{"compound": "hexagonal manganese (Mn)", "space_group": "#194", "system": "neutral interstitial Mn, 36-atom cell", "method": "GGA-PBEsol", "average DOS within approximately ±0.4 eV of the Fermi level [states/eV per atom]": 1.241}
{"compound": "Ba2AuO2I", "space_group": "R-3m", "system": "(11-20) surface, 6.5 Å film", "method": "rev-vdW-DF2", "electron affinity (EA) [eV]": 2.32}
{"compound": "sphalerite-type cadmium telluride", "system": "Pd substituting for Cd, 1 in 16", "method": "GGA-PBEsol", "remark": "doubtful: it includes the strain energy of another functional's geometry", "substitution energy [eV]": 1.45}
{"compound": "monoclinic Ni₆CoMn", "space_group": "#12", "system": "neutral O at an interstitial site, 32-atom cell, from the pure elements", "method": "HSE", "remark": "doubtful: it includes the strain energy of another functional's geometry", "formation enthalpy [eV]": -0.24}
{"compound": "NaCr3O8", "space_group": "C2/m", "system": "P substituting for O (site 3 of 3), 1 in 24", "method": "GGA-PBEsol", "substitution energy [eV]": 5.01}
{"compound": "rhombohedral AgAuPdLa", "space_group": "#160", "method": "GGA-PBEsol", "average DOS within approximately ±0.4 eV of the Fermi level [states/eV per atom]": 0.431}
{"compound": "cubic Cr₂NiS₄", "space_group": "#227", "system": "neutral S monovacancy, 28-atom cell, from the pure elements", "method": "r²SCAN", "remark": "doubtful: it includes the strain energy of another functional's geometry", "formation enthalpy [eV]": 2.89}
{"compound": "orthorhombic HfCu₂BaSe₄(001) surface", "space_group": "#23", "system": "8.5 Å film", "method": "HSE", "electron affinity (EA) [eV]": 2.96}
{"compound": "Bi₂Pd₅Sr", "system": "(001) slab, about 12 Å thick (on the ordered crystal's own axes), with As for the outermost Bi", "method": "HSE", "average DOS within approximately ±0.2 eV of the Fermi level [states/eV per atom]": 0.498}
{"compound": "tetragonal RuCr₂V₃", "space_group": "#123", "method": "GGA-PBEsol", "formation energy per atom [eV per atom]": -0.21}
{"compound": "hexagonal rhodium monoboride (RhB)", "space_group": "#194", "system": "(101̄0)-oriented surface, 11.6 Å film", "method": "LDA", "work function [eV]": 4.75}
{"compound": "tetragonal AlCo₂Ti₂(100) surface", "space_group": "#127", "system": "13.5 Å film", "method": "r²SCAN", "⟨dNN⟩ [Å]": 2.436, "film thickness t from the outermost nuclear positions [Å]": 12.37, "shortest interatomic distance [Å]": 2.336}
{"compound": "monoclinic strontium titanate (SrTiO₃)", "space_group": "#11", "system": "(100)-oriented surface, 10.8 Å film", "method": "r²SCAN", "⟨dNN⟩ [Å]": 1.945, "film thickness t from the outermost nuclear positions [Å]": 9.404, "shortest interatomic distance [Å]": 1.722}
{"compound": "hexagonal Al₃CuNiPdZr₃", "space_group": "#174", "method": "r²SCAN", "average DOS within approximately ±0.4 eV of the Fermi level [states/eV per atom]": 0.580}
{"compound": "rhombohedral Al₄NiPt₂", "space_group": "#166", "method": "r2SCAN+rVV10", "average DOS within approximately ±0.2 eV of the Fermi level [states/eV per atom]": 0.387}
{"compound": "tetragonal FeTlKRbO₄", "space_group": "#82", "method": "PBEsol+U", "remark": "not the ground state", "magnetic moment per atom [μB/atom]": 0.62}